First-principles data

r2SCAN meta-GGA predicts that hexagonal Mn₅FeGe₃ (space group P6₃/mcm, No. 193) has a max. atomic-sphere spin moment ms of 3.51 μB and a ΔE (lowest non-altermagnetic order minus lowest altermagnetic order) of -121 meV per magnetic atom. r2SCAN meta-GGA gives HoNiC2 (space group Amm2) a perceptual lightness L* of 69, an a* value of 3, a b* coordinate in CIELAB colour space of 9 and a CIELAB chroma of 10. r2SCAN meta-GGA gives orthorhombic Co₃RhPt₄ (space group Pmma, No. 51) a rhodium site moment of 0.84 μB. HSE06 hybrid DFT predicts that C8H8Br2N2OSTe (space group P-1) has a computed Eg (direct) of 2.38 eV, a computed SOC-corrected band gap of 2.16 eV and a computed lowest direct bandgap including spin-orbit interaction of 2.37 eV.